the reaction CH2C(O)CHC(CH2)O* → CH2C(O)CHC(CH)O* + H* on Ru(0001) by rev-vdW-DF2 → TS C···H distance (bond cleavage) 1.65 Å, magnitude of the TS imaginary frequency with the slab atoms held fixed 831 1/cm, net Bader charge on the adsorbate in the activated complex -1.30 e, ZPVE correction to the forward barrier height -0.19 eV